Simulation summary

When Ag2SnTe3 [Fdd2] is calculated with HSE06, the theoretical largest eigenvalue gap in the neighborhood of the Fermi level is 0.534 eV and the theoretical HOMO-LUMO energy gap ΔE_HL is 0.272 eV. Experimentally, Ag2SnTe3 (phase not stated) has a band gap of 0.08 eV (thermal gap, transport).

When neutral antisite La on the Ir sublattice in Al3Ir2La [Cmcm] (24-atom cell) is calculated with GGA-PBEsol, the electronic DOS in a window of about ±0.4 eV centered on the Fermi energy is 0.434 states/eV per atom.

We ran MACE-MPA-0 (machine-learned potential) on a (11-20)-oriented AlCuNiZr surface [P-6m2] (10.3 Å film) and found that its γ_surf is 1.77 J/m².

We ran r²SCAN on Hf substituting for V in VCo3 [Pm-3m] (1 in 8) and found that its lattice parameter a is 3.500 Å, its mean dopant–neighbour distance over the 12 closest atoms is 2.553 Å and its volume change per atom is 2.126 %.

We ran GGA-PBEsol on AlGa2Y6 [P-62m] and found that its ΔH_f is -0.37 eV per atom.

We ran r2SCAN+rVV10 on Cu substituting for Ga in hexagonal InGaO3 [P63/mmc] (1 in 6) and found that its theoretical largest eigenvalue gap in the neighborhood of the Fermi level is 1.074 eV and its theoretical HOMO-LUMO energy gap ΔE_HL is 0.876 eV. In experiments on undoped InGaO3 (β-Ga2O3 type, C2/m), the band gap is 3.3 eV (approximate).

When a (11-20)-oriented PtNi surface [P3m1] (4.0 Å film) is calculated with GGA-PBEsol, the electronic DOS in a window of about ±0.2 eV centered on the Fermi energy is 1.718 states/eV per atom, the spin polarisation near the Fermi level is -72.12 % and the largest on-site spin moment is 0.959 μ_B.

When a (100)-oriented La2BaO2 surface [I4/mmm] (8.3 Å film) is calculated with AM05, the electronic DOS in a window of about ±0.2 eV centered on the Fermi energy is 0.965 states/eV per atom.

We ran GGA-PBEsol on a (100)-oriented Ga2In2S3Se3 surface [C2] (4.8 Å film) and found that its ionization potential (IP) is 5.92 eV.

We ran HSE06 on neutral antisite Te on the Se sublattice in HgMgSeTe [Pmm2] (32-atom cell, from the pure elements) (remark: doubtful: it includes the strain energy of another functional's geometry) and found that its formation energy is 0.39 eV.

We ran r²SCAN on a neutral Hf vacancy (next to 2 Hf and 7 Ir) in CuIr3Hf4 [Pmm2] (32-atom cell) and found that its average outward breathing displacement of the defect's nearest neighbours is -0.025 Å and its greatest distance moved by any host atom is 0.112 Å.

When Rh2Ir3La [Cmmm] is calculated with r²SCAN, the electronic DOS in a window of about ±0.4 eV centered on the Fermi energy is 1.136 states/eV per atom.